tetragonal MgCdSi2P4 [I-4] / HSE06 / theoretical direct band gap 2.11 eV / theoretical band-gap energy (incl. SOC) 2.11 eV
tetragonal Cu9SbAs2S12 [I-42m] / HSE06 / theoretical band-gap energy (incl. SOC) 1.08 eV / density ρ 4.50 g/cm3 / energy relative to competing phases 4 meV/atom